First-principles data

Compound & Symmetry & System & Method & Remark & Result \\
\hline
CF3C(O)CC(CF3)O* on Ir(111) & - & - & RPBE//rev-vdW-DF2 & the same calculation in rev-vdW-DF2 missed its lab check & formation energy (against H2O(g), CH4(g), HF(g) and H2(g)) 12.11 eV \\
F⁻-induced Si–Si bond scission in the silicon model cluster Si(SiH3)3–SiH3 in water & - & microsolvated by 3 additional H2O, c(etchant) = 1 mol/L, direct path without an adduct & ωB97M-V/SMD//B3LYP-D4 & this method missed its lab check & gas-phase electronic part of the Gibbs energy barrier at 25 °C -13.5 kJ/mol; continuum solvation part of the Gibbs energy barrier at 25 °C 82.6 kJ/mol; zero-point part of the Gibbs energy barrier at 25 °C 2.8 kJ/mol; thermal enthalpy part of the Gibbs energy barrier at 25 °C 0.3 kJ/mol; entropic (-TΔS) part of the Gibbs energy barrier at 25 °C 56.5 kJ/mol \\
the gas-phase ion-pair formation e⁻ + CoCl(tmeda) → CoCl⁻ + tmeda⁺ + e⁻ & - & tmeda: tetramethylethylenediamine & B2GP-PLYP-D3(BJ)//ωB97X-D3(BJ) & not checked against measurements & thermochemical threshold energy at 0 K 8.26 eV \\
the reaction Rh(chd)* + O* → Rh* + cyclo[CH(O)CHCH2CH2CHCH]* on Rh(211) & - & chd: 1,3-cyclohexadiene & rev-vdW-DF2 & this method missed its lab check; the barrier may be too low, as DFT didn't follow the whole path & activation barrier from the separately adsorbed reactants 2.63 eV \\
Ru(0001) with one hcp-bound O atom per four top-layer Ru atoms (2×2 periodicity) & - & C atom (bonded to 2 H and O, and to Ru of the surface) of intact adsorbed HCHO, areal coverage of 0.99 per square nanometer & PBEsol ΔSCF on r²SCAN+rVV10 geometries & - & core-level C 1s binding energy (from the Fermi level, calibrated to one measured line) 284.16 eV \\
pair of bare Cu(111) and, as its reference, amorphous SiO2 with 4.1 OH/nm² & - & initial uptake of HfI4 after the inhibitor (dimethylamino)trimethylsilane (100 Pa; a layer with a one-molecule gap in each cell wherever it stays), at 10 Pa precursor & transition-state theory on optB88-vdW//r²SCAN+rVV10 (no better than guessing on published processes) & r2SCAN+rVV10 missed its lab check on sticking probabilities; first steps on ideal surfaces, not a film's selectivity; one patch of a glass that a learned potential made; the reference surface relaxed to a lower form; the slab has a lower form; this approach missed its lab check on selectivity; uptake on Cu(111) may be too high; uptake on SiO2 may be too high & log10 of the uptake rate on Cu(111) over that on SiO2 (150 °C) 2.3; log10 of the uptake rate on Cu(111) over that on SiO2 (250 °C) 2.8 \\
bare (100)-oriented TiN relative to amorphous Si3N4 with surface group densities of 4.3 nm⁻² for NH2 and 4.3 nm⁻² for NH & - & initial uptake of (2,4-dimethylpentadienyl)(ethylcyclopentadienyl)ruthenium after the inhibitor butanal (100 Pa; a full layer wherever it stays), at 10 Pa precursor & transition-state theory on r²SCAN+rVV10 (no better than guessing on published processes) & this method missed its lab check on sticking probabilities; first steps on ideal surfaces, not a film's selectivity; one patch of a glass that a learned potential made; the limits are for a further step that takes 1 s or no time; the slab has a lower form; this approach missed its lab check on selectivity; uptake on Si3N4 may be too low; uptake on TiN(100) may be too low & lower limit of log10 of the uptake rate on TiN(100) over that on Si3N4 (150 °C) -63.6; upper limit of log10 of the uptake rate on TiN(100) over that on Si3N4 (150 °C) -55.9 \\
amorphous 2:1:1 indium-gallium-zinc oxide & - & O atom (bonded to 1 In, 1 Ga and 1 Zn; 3.44 Å from the defect) at an O vacancy holding two H (charge +2; as one H on metal and a hydroxyl; the missing O was bonded to 2 Ga and 1 Zn; nearest metals Ga at 1.8 Å, Ga at 1.9 Å, Zn at 2.1 Å, Ga at 2.5 Å and Ga at 3.7 Å) & HSE06 on r²SCAN geometries & such values missed their lab check; a learned potential made the glass & quadrupole coupling C_Q of ¹⁷O 4.77 MHz \\
orthorhombic Hf0.5Zr0.5O2 MIM structure (W(001) electrodes, O excess of 6.0 atoms/nm²) & - & model's 26 W atoms bonded to 14 W in the electrode in a stack & PBEsol on r²SCAN geometries & atoms' shifts narrowly missed their lab check; one small model of the interface; the stack has a lower, rebuilt form & mean initial-state W 4f binding-energy shift (relative to the mean line inside the electrode) 0.00 eV; lowest initial-state W 4f binding-energy shift (relative to the mean line inside the electrode) -0.05 eV; highest initial-state W 4f binding-energy shift (relative to the mean line inside the electrode) 0.05 eV \\
monoclinic HfO2 & - & Sn-on-Hf substitution neighboring a missing O atom, charge -1, spin 1/2, on the O site with 3 Hf at a mean 2.08 Å, about C1 symmetry, nucleus: Hf with 6 O at 2.03 to 2.24 Å, 3.0 Å from the atom with the most spin & PBEsol on HSE06 geometries & the isotropic part lacks core polarization & isotropic ¹⁷⁷Hf hyperfine coupling a 49.6 MHz; axial ¹⁷⁷Hf hyperfine coupling b (A∥ = a + 2b) 7.76 MHz \\
Mo & Im-3m & freestanding 0.16-nm-thick (100)-oriented thin film, 1-atomic-layer slab, [011] transport direction, 300 K & r²SCAN & not checked against measurements; the relaxation wasn't fully converged; magnetic here, unlike the bulk, perhaps spuriously & ballistic conductance per width (Fermi level shifted by -0.2 eV) 4.24 G₀/nm; ballistic conductance per width (Fermi level shifted by -0.1 eV) 4.10 G₀/nm; ballistic conductance per width (Fermi level shifted by +0.1 eV) 3.71 G₀/nm; ballistic conductance per width (Fermi level shifted by +0.2 eV) 3.53 G₀/nm \\
amorphous 1:1:4 indium-gallium-zinc oxide & - & Zn atom (bonded to 4 O; 2.73 Å from the defect) at interstitial H (charge +1; as a hydroxyl; nearest metals Zn at 2.4 Å, Ga at 2.5 Å, Zn at 2.7 Å, Zn at 2.7 Å and Zn at 2.7 Å) & r²SCAN & such values missed their lab check; a learned potential made the glass; includes a lasting rearrangement of the glass & quadrupole coupling C_Q of ⁶⁷Zn 26.9 MHz; field-gradient asymmetry η 0.85 \\
the gas-phase ligand exchange Rh(CH2CHCHCH2)Cp + AlH3 → RhH(CH2CHCHCH2) + AlH2Cp & - & - & transition-state theory with Eckart tunneling on ωB97M-V//ωB97X-D3(BJ) & not checked against measurements; in ωB97M-V at 300 °C it's limited by the products' separation, so only an upper bound; one step's saddle wasn't found in DFT & log10 of the rate constant in cm³ molecule⁻¹ s⁻¹ (100 °C, high-pressure limit) -28.0; log10 of the rate constant in cm³ molecule⁻¹ s⁻¹ (200 °C, high-pressure limit) -23.5; log10 of the rate constant in cm³ molecule⁻¹ s⁻¹ (300 °C, high-pressure limit) -20.5; log10 of the rate constant in cm³ molecule⁻¹ s⁻¹ (400 °C, high-pressure limit) -18.4 \\
amorphous In-Zn oxide (In:Zn = 1:5) & - & H atom (neighbours Zn at 1.67 Å (which has 4 O), Zn at 1.72 Å (3 O); nearest O at 2.33 and 2.37 Å) at interstitial H (charge 0; as H on metal; nearest metals Zn at 1.7 Å, Zn at 1.7 Å, Zn at 2.5 Å, Zn at 2.9 Å and Zn at 3.0 Å) & HSE06 on r²SCAN geometries & a learned potential made the glass; the structure isn't a minimum in HSE06; this form is never the stable one in HSE06 & net s spin on the atom (in its PAW sphere) 0.181 electrons \\
Cl/Si(100)-(2×1) (1 ML, one Cl per dimer atom) & - & Hf atom (in HfI3; bonded to 3 I, and to Cl of the surface) of reacted HfI4 (split into ClHfI3 (with Cl from the slab, with no bond to the surface) and I (on Si)), areal coverage of 0.85 per square nanometer & r²SCAN ΔSCF on r²SCAN+rVV10 geometries & its lab check passed, but had no case like this; its calibration, in a metal, may not carry over; other products may be lower; less sure for a transition metal in a compound & core-level Hf 4f7/2 binding energy (from the vacuum level of the adsorbate-free surface, calibrated to one measured line) 22.55 eV \\
indium zinc oxide (amorphous, 1 In per 3 Zn) & - & O atom (bonded to 1 In and 3 Zn; 3.85 Å from the defect) at an O vacancy (charge +2; the missing O was bonded to 2 In and 1 Zn; nearest metals In at 2.3 Å, Zn at 2.3 Å, In at 2.7 Å, Zn at 2.8 Å and Zn at 2.9 Å) & HSE06 on r²SCAN geometries & such values missed their lab check; a learned potential made the glass & quadrupole coupling C_Q of ¹⁷O 3.29 MHz \\